First-principles data

Calculations on the band of the symmetric Si-C stretch of CH3 bonded to Si (mixed with the motion of the slab's own bonds; one mode per cell) at the reacting site before the step O-H* + O-SiMe2(NMe2)* → (O)2SiMe2* + HNMe2 (earlier: SiMe2(NMe2)2 binds at O-H and loses NMe2 as HNMe2) on a-SiO2 surface at a coverage of 4.1 OH/nm² (1.5 nm² surface cell) with DFT-PBEsol (remark: one small patch, and a learned potential made the glass) yield a mean length of the stretching bonds of 1.857 Å.